First-principles data

According to DFT (LDA), $\mathrm{Cl_{P}}$ in Cr$_6$AlP [Pm$\bar{3}$, cubic] (substitution level 1/4) has a DOS within ~0.4 eV of E$_F$ of 0.784 states/eV per atom.
At the hybrid DFT (HSE06) level, a (110)-oriented Co$_3$Pt$_4$Cu surface [P4/mmm, tetragonal] (9.5 Å slab) (remark: doubtful: the cells may be in different spin or electronic states, so their differences needn't come from the stated change) shows an electron work function of 4.81 eV.
At the hybrid DFT (HSE06) level, Sb substituting for Co in Co2B [I4/mcm] (1 in 16) shows a DOS within ~0.4 eV of E$_F$ of 0.218 states/eV per atom, a spin polarization near E$_F$ of 13.15 %, a total spin moment m$_s$ of the cell of 20.71 μB and a maximum site-projected spin moment of 1.875 μB.
According to DFT (r2SCAN), a neutral Rh-on-Ir antisite (site 2 of 2) in MoIr6Rh [P-6m2] (24-atom cell) has a DOS within ~0.4 eV of E$_F$ of 0.973 states/eV per atom.
At the HISS+SOC level, a (010)-oriented BaPt$_2$GeBi surface [P2$_1$/m, monoclinic] (7.0 Å slab) shows a calculated E$_g$ of 0.00 eV.
At the DFT (r2SCAN) level, $\mathrm{Zn_{Mn}}$ in V$_2$CrMn [P4/mmm, tetragonal] (substitution level 1/8) shows an a-axis length of 4.080 angstrom, a cell parameter along the c axis of 2.879 angstrom, a doped-site bond distance d$_{avg}$, averaged over the 8 nearest neighbours of 2.547 angstrom and a ΔV$_{atom}$/V$_{atom}$ of 0.890 %.
According to DFT-PBEsol, Al substituting for Zn in KZnSb [P-6m2] (1 in 8) has a substitutional energy of 0.74 eV.
At the WC level, Zr substituting for Bi in YTl2BiS4 [P2/m] (1 in 4) (remark: doubtful: it includes the strain energy of another functional's geometry) shows a substitutional energy of -2.77 eV.